MACE-MPA-0 (machine-learned potential) predicts that ordered Hf0.5Ti0.5Al3 [P4/mmm] has an elastic constant C44 of 80.48 GPa, a polycrystalline Poisson's ratio ν (Hill average) of 0.262, an aggregate compressional wave velocity VP of 6.426 km s⁻¹, a transverse sound velocity vt of the polycrystalline aggregate of 3.652 km s⁻¹ and a Debye temperature from elastic constants of 477.3 K.